First-principles data

Calculations on a neutral S antisite on the Ni site in NiS [P-3m1] (supercell of 36 atoms) with PBE yield an electronic density of states near the Fermi level (within about 0.4 eV) of 0.743 states/eV per atom. With LDA, we obtain for NbMoW2Se8 [Pmm2] an electronic density of states near the Fermi level (within about 0.4 eV) of 0.262 states/eV per atom and a NbMo3Se8–NbW3Se8 mixing energy (Pmm2 endmembers as reference) of -0.827 meV/atom. Calculations on a Ge atom occupying a Fe lattice site in Co3NiFe8 [Pm-3m] (1 out of 16) with r2SCAN yield an electronic density of states near the Fermi level (within about 0.4 eV) of 0.525 states/eV per atom, a spin polarization near the Fermi level of -49.65 %, a total magnetization of the cell of 53.79 μ_B and a maximum local spin moment of 3.000 μ_B. Calculations on ordered Hf0.2Zr0.4Ti0.4N [Cm] with SCAN yield an electronic density of states near the Fermi level (within about 0.4 eV) of 0.363 states/eV per atom. With PBE, we obtain for a neutral As vacancy (site 3 of 8) in As4P [Cm] (30-atom cell) an electronic density of states near the Fermi level (within about 0.4 eV) of 0.256 states/eV per atom. With rev-vdW-DF2, we obtain for a neutral Se vacancy (site 2 of 3) in TaMoSSe3 [P3m1] (supercell of 24 atoms) (remark: doubtful) an electronic density of states near the Fermi level (within about 0.4 eV) of 0.227 states/eV per atom. With optB88-vdW, we obtain for a Pb atom occupying an In lattice site in Sr2Pd2In [C2/c] (with 25% lead) an electronic density of states near the Fermi level (within about 0.4 eV) of 0.485 states/eV per atom. With PBE, we obtain for ordered Ba0.5Sr0.5RuO3 [Amm2] an electronic density of states near the Fermi level (within about 0.4 eV) of 0.613 states/eV per atom, a spin polarization near the Fermi level of -3.48 % and a maximum local spin moment of 0.255 μ_B. With rev-vdW-DF2, we obtain for Se substituting for S (next to 3 Mo) in MoZrS4 [P-6m2] (1 in 16) an electronic density of states near the Fermi level (within about 0.4 eV) of 0.192 states/eV per atom. With PBE+D3(BJ), we obtain for Mg5Al3 [Amm2] an electronic density of states near the Fermi level (within about 0.4 eV) of 0.411 states/eV per atom. With LDA, we obtain for a neutral Nb vacancy (site 4 of 4) in Nb6BC3 [C2] (30-atom cell) an electronic density of states near the Fermi level (within about 0.4 eV) of 0.420 states/eV per atom. With PBE, we obtain for a S atom occupying a N lattice site in rock-salt HfN [Fm-3m] (with 6.25% sulfur) an electronic density of states near the Fermi level (within about 0.4 eV) of 0.309 states/eV per atom.